| Crystal | Space group | System | Functional | Volume [Å3/atom] |
|---|---|---|---|---|
| ordered W<sub>0.5</sub>Mo<sub>0.5</sub>N | P-3m1 | (0001) in-plane biaxial strain of +1% | PBE | 10.3 |